[rev-vdW-DF2] O adsorbate on a stepped Ru(10-15) slab, the most weakly bound atom of an adsorbed layer of 4.9 O atoms/nm² (5 per cell), with the others left on the surface, most stable site: maximal host-lattice displacement u_max produced jointly by all O atoms in the cell = 0.14 Å, substrate distortion energy E_dist per cell from all oxygen atoms combined = 0.68 eV
[r2SCAN+rVV10] GaN(10-10) with one F atop each top-layer Ga and one H atop each top-layer N, after 4.1 HF/nm² uptake, 0.99 nm² cell (remark: a rebuilt layer, which a real surface needn't reach; from a provisional projection): average H–N ICOHP of added H bonded to 1 N = -9.31 eV, average covalent bond order ICOBI between H and N for newly added H bonded to 1 N = 0.83
[r2SCAN+rVV10] CoCp(CO)2 adsorbed on hydroxylated β-Ga2O3(010), with 5.8 terminal OH and 5.8 bridging OH per nm², coverage 0.73 per nm², intact: shortest H-bond distance r(H···O), surface-donated = 2.24 Å, largest Co-C bond length change upon adsorption = 0.039 Å, largest Δd(C-C) on adsorption = 0.019 Å, largest C-O bond length change upon adsorption = 0.011 Å
[DD-r2SCAN] indium gallium zinc oxide (InGaZnO4) in P2/m, complex of In-site W and a Ga monovacancy, with its cations ordered, on the In site with 6 O neighbours at a mean 2.19 Å, net spin 2 μB at charge +2 and 1 μB at charge +1: (2+/+) level relative to the valence band maximum = 1.35 eV, (2+/+) level's depth below the conduction band minimum = 2.74 eV